compound & system & functional & remark & result \\
\hline
diffusion of the pair of substitutional Cl and a vacancy on N sites along the Σ7 (21-30) twin boundary in WC-type TaN & - & r2SCAN & not checked against measurements & migration energy along [0001] 3.88 eV; migration energy along [4$\bar{5}$10] 6.47 eV \\
luzonite-type Ga$_{3}$AlAs$_{4}$ & Sb incorporated on the Ga sublattice (Sb$_\text{Ga}$), ordered alloy & DD-RSH-CAM & - & d$_{min}$(Sb–As), q = -1 2.64 Å; magnitude of the Sb displacement from its lattice site for defect charge -1 0.91 Å \\
a rearranged form of amorphous Si3N4 with F and NH, after adsorbing 5.2 HF per nm² & 1.16 nm² cell & HSE06//r2SCAN+rVV10 & a rebuilt layer, which a real surface needn't reach; one patch of a glass that a learned potential made & E$_{v}$ of the slab's upper half relative to E$_{vac}$ -5.85 eV; local LUMO energy in the slab's upper half (vacuum level as zero) -0.99 eV \\
amorphous In-Zn oxide (In:Zn = 2:1) & In atom (bonded to 5 O; 3.83 Å from the defect) at interstitial H (charge -1; as H on metal; nearest metals In at 1.8 Å, In at 1.9 Å, In at 3.0 Å, In at 3.4 Å and Zn at 3.7 Å) & r2SCAN & not checked against measurements; a learned potential made the glass; usually not the lowest form at this charge; includes a lasting rearrangement of the glass; without the cell's charged background, about 0.2 eV higher per unit of positive charge; with the core hole its sign may differ & initial-state In 1s core-level shift (CLS) from the mean In binding energy in the defect-free film 0.42 eV; initial-state indium 1s core-electron binding energy minus that of the same atom without the defect 0.09 eV \\